DFT results

Within r²SCAN+rVV10, I4/mcm CuAl2(211) on P63/mmc La(0001) is found to have a work of separation of 2.48 J/m^2, a shortest film–substrate distance of 2.89 Å and a work function difference (film minus the substrate) of 0.877 eV. a R-3m Ba<sub>2</sub>NF(10-14)/P-4m2 InGaAs<sub>2</sub>(100) [zincblende (110)] junction was studied in r²SCAN+rVV10, where its work of separation equals 0.833 J/m^2, its shortest film–substrate distance equals 2.17 Å and its interface dipole potential equals -2.57 eV. a C2/c SrGa<sub>4</sub>O<sub>7</sub>(001)/P4<sub>2</sub>/mnm tin dioxide (100) junction, lattice match 2 was studied in r²SCAN+rVV10, where its work of separation equals 1.82 J/m^2, its shortest film–substrate distance equals 1.89 Å and its interface dipole potential equals -0.856 eV. Within r²SCAN+rVV10, a P4/mbm Hf<sub>3</sub>Si<sub>2</sub>(110)/Fm-3m copper(100) junction, lattice match 4 is found to have a work of separation of 3.87 J/m^2, a shortest film–substrate distance of 2.24 Å and a work function difference (film minus the substrate) of -0.231 eV. a P4<sub>1</sub>32 Mo<sub>3</sub>Al<sub>2</sub>C(110)/Fm-3m silver(110) junction was studied in r²SCAN+rVV10, where its work of separation equals 2.70 J/m^2, its shortest film–substrate distance equals 2.57 Å and its work function difference (film minus the substrate) equals -0.00928 eV. Fm-3m NbN(100) on Fm-3m Al(100) was studied in r²SCAN+rVV10, where its work of separation equals 1.55 J/m^2, its shortest film–substrate distance equals 1.97 Å and its work function difference (film minus the substrate) equals -1.30 eV. Within r²SCAN+rVV10, a Fm-3m holmium arsenide (100)/I4<sub>1</sub>/amd thorium tetrachloride (001) junction (remark: this method failed a lab check: work of separation) is found to have a work of separation of 0.505 J/m^2. a Fd-3m ZrMo<sub>2</sub>(110)/Fm-3m titanium carbide (100) junction was studied in r²SCAN+rVV10, where its work of separation equals 3.60 J/m^2, its shortest film–substrate distance equals 2.07 Å and its work function difference (film minus the substrate) equals -0.663 eV.